Computed values

Task: estimate the r2SCAN+rVV10 result for the reaction O-SiPh(OMe)2* + H2O → O-Si(OH)(OMe)2* + C6H6 (co-reactant's ligand exchange; following O-H* + SiPh(OMe)3 → O-SiPh(OMe)2* + MeOH; the grafted Si is bonded to one O of the surface) on α-cristobalite SiO2(101) terminated by 4.9 non-geminal single silanol groups per nm² (1.63 nm² surface cell).
Answer: Si-O internuclear distance across the new bond in the optimized product structure 1.62 Å